* SrSiF in R-3m: DFT (r2SCAN) gap slope with pressure -38.6 meV/GPa, theoretical gap slope with log volume 2.49 eV, theoretical least direct gap slope with log volume -3.03 eV, hydrostatic bulk modulus 64.6 GPa